{"formula": "AuNaTe₄", "sg": "P2/c", "xc": "DFT (PBEsol)", "remark": "doubtful: the gap is so narrow that the bands may be inverted", "hole conductivity effective mass (directional harmonic mean) [m_e]": 0.304}
{"formula": "Ni₃Au₃Sn₂", "sg": "Pm", "xc": "LAK", "remark": "doubtful: it includes the strain energy of another functional's geometry", "formation energy from the elements [eV per atom]": 0.14}
{"formula": "NbV₃O₈", "sg": "Cm", "case": "spins ferromagnetic", "xc": "DFT (PBEsol)", "volume per atom [Å^3/atom]": 11.7}
{"formula": "Al2AsSb", "sg": "P3m1", "case": "+1% uniaxial strain along [1-100]", "xc": "DFT-LDA", "volume per atom [Å^3/atom]": 25.7}